RuCoAl2 (I4/mmm), +1% uniaxial strain along [100]
functional: DFT-PBEsol
volume: 12.4 Å³ per atom

NbMo3N4 (P-6m2), P-6m2 order with 6% unlike pairs
functional: DFT-r2SCAN
volume: 10.2 Å³ per atom

tetragonal NiCuAl (I4mm, #107), (100)-plane biaxial strain: -1%
functional: PET-OMat-S (machine-learned potential)
volume: 12.0 Å³ per atom

cubic La₂RuTiO₆ (Fm3̄m, #225), pressure: 10 GPa
functional: PET-OMat-S (machine-learned potential)
volume: 11.8 Å³ per atom